First-principles data

KTaO3 (Amm2) by HSE06 → lattice constant a 3.988 Å, b lattice parameter 5.640 Å, c lattice constant 5.640 Å, ρ_calc 7.018 g cm⁻³, avg. NN distance rNN 2.158 Å, average bond length from Ta to its 6 closest atoms 1.994 Å [measured: KTaO3 (cubic perovskite, Pm-3m): density = 7.022 g/cm³ (calculated from crystal structure)]
Ca5Y3S8 (R-3m), neutral N in an interstitial position (N_i), 32-atom supercell, elemental reference states by LDA (remark: doubtful: it includes the strain energy of another functional's geometry) → ΔEf 0.24 eV
Ag3CuF8 (R-3m), Zn substituting for Cu, 1 in 4 by r²SCAN → substitutional energy -1.80 eV
Li2SO4 (Cmcm), neutral O vacancy (2-fold site), 42-atom cell by r²SCANh → calculated largest gap near EF 7.250 eV, calculated gap between the highest occupied and lowest unoccupied levels 7.250 eV